According to SevenNet-l3i5 (machine-learned potential), W2CrMoO12 (P4) (remark: doubtful: the cell and its end members may not have kept one structure) has an alloy formation enthalpy from the P4cc parent compounds WMoO₆ and WCrO₆ of 4.928 meV atom⁻¹.